{"compound": "V4GaSe8", "space_group": "No. 216", "system": "in the V4GaS8 lattice", "method": "r2SCAN", "average nearest-neighbour interatomic distance [angstrom]": 2.339, "d_avg (Se site to first-shell neighbours) [angstrom]": 2.442}
{"compound": "TiMoN2", "space_group": "No. 123", "system": "in the TiNbN2 lattice", "method": "PBEsol", "average nearest-neighbour interatomic distance [angstrom]": 2.146, "mean distance d_avg of the 6 nearest atoms from the Mo site [angstrom]": 2.151}
{"compound": "Co2TiAg", "space_group": "No. 25", "system": "in the Co2NiAg lattice", "method": "PBEsol", "average nearest-neighbour interatomic distance [angstrom]": 2.531, "mean distance d_avg of the 12 nearest atoms from the Ti site [angstrom]": 2.565}
{"compound": "CdZn2Te3", "space_group": "I-4m2", "system": "+1.5% shear strain between [001] and [110]", "method": "PBEsol", "average nearest-neighbour interatomic distance [angstrom]": 2.661, "smallest first-neighbour distance of zinc [angstrom]": 2.635, "distance from zinc to the furthest atom in its first coordination sphere [angstrom]": 2.649}
{"compound": "NbRhCoAg", "space_group": "No. 47", "system": "+3% biaxial strain parallel to (001), zero out-of-plane strain", "method": "r2SCAN", "average nearest-neighbour interatomic distance [angstrom]": 2.723, "smallest first-neighbour distance of silver [angstrom]": 2.723, "distance from silver to the furthest atom in its first coordination sphere [angstrom]": 2.895}
{"compound": "SnGe3Te4", "space_group": "No. 166", "system": "+2.4% biaxial strain parallel to (10-10), zero out-of-plane strain", "method": "PBEsol", "average nearest-neighbour interatomic distance [angstrom]": 3.005, "smallest first-neighbour distance of germanium [angstrom]": 2.982, "distance from germanium to the furthest atom in its first coordination sphere [angstrom]": 3.025}
{"compound": "Sr3HfRuO7", "space_group": "No. 107", "system": "+1.6% biaxial strain parallel to (001), zero out-of-plane strain", "method": "PBE", "average nearest-neighbour interatomic distance [angstrom]": 2.176, "smallest first-neighbour distance of strontium [angstrom]": 2.446, "distance from strontium to the furthest atom in its first coordination sphere [angstrom]": 2.965}
{"compound": "PbHfS3", "space_group": "No. 221", "system": "in the PbVS3 lattice", "method": "r2SCAN", "average nearest-neighbour interatomic distance [angstrom]": 2.520, "mean distance d_avg of the 6 nearest atoms from the Hf site [angstrom]": 2.327}
{"compound": "TiSeS", "space_group": "No. 164", "system": "+1.6% strain along the [11-20] axis, no transverse cell relaxation", "method": "PBE+D3(BJ)", "average nearest-neighbour interatomic distance [angstrom]": 2.474, "smallest first-neighbour distance of selenium [angstrom]": 2.528, "distance from selenium to the furthest atom in its first coordination sphere [angstrom]": 2.538}
{"compound": "Ga2SeS", "system": "2D sheet", "method": "PBEsol", "average nearest-neighbour interatomic distance [angstrom]": 2.394, "thickness between the outermost atoms [angstrom]": 4.697, "lattice parameter a [angstrom]": 3.652, "mean distance d_avg of the 4 nearest atoms from the Ga site [angstrom]": 2.404}
{"compound": "AgNO3", "space_group": "No. 167", "system": "in the NaNO3 lattice", "method": "LDA", "average nearest-neighbour interatomic distance [angstrom]": 1.463, "mean distance d_avg of the 6 nearest atoms from the Ag site [angstrom]": 2.310}
{"compound": "Fe9PtPd2", "space_group": "No. 65", "system": "shear strain of +1.8% between the [100] and [010] directions", "method": "PBEsol", "average nearest-neighbour interatomic distance [angstrom]": 2.579, "smallest first-neighbour distance of platinum [angstrom]": 2.584, "distance from platinum to the furthest atom in its first coordination sphere [angstrom]": 2.615}